Simulation summary

Crystal & System & Functional & Remark & Change from spin-orbit coupling in the Fermi level's depth in the band (undoped host with as many electrons in rigid bands) [eV] \\
\hline
rutile GeO$_{2}$ (P42/mnm) containing 1.5×10²¹ cm⁻³ substitutional W on Ge sites (4.17% site fraction) & periodic array of neutral dopants, at the undoped r2SCAN lattice, site symmetry mmm & r²SCAN & not checked against measurements; another form is close in energy, and other methods may prefer it; dopant states pin the Fermi level, so the carrier count is an estimate & 0.000 \\